DFT results

r²SCAN+rVV10 run on Si-doped tetragonal HfO2 (P42/nmc) with 6.25% of the cation sites substituted, lattice-matched to the polar phase's (001) plane under -2% biaxial strain, own minimum-energy orientation, cation disorder from a single Hf30Si2O64 SQS (remark: the tetragonal cell is distorted, and is tetragonal only on average) finished: mean BEC of Si = 3.90 e, mean BEC of Hf = 5.14 e, mean BEC of O = -2.53 e
r²SCAN+rVV10 run on tetragonal ZrO2 (P42/nmc) with Si on 6.25% of cation sites in a layer-by-layer filling of adjacent cation planes normal to the polar phase's b axis, relaxed lattice, Zr30Si2O64 simulation cell finished: mean BEC of Si = 3.73 e, mean BEC of Zr = 5.43 e, mean BEC of O = -2.66 e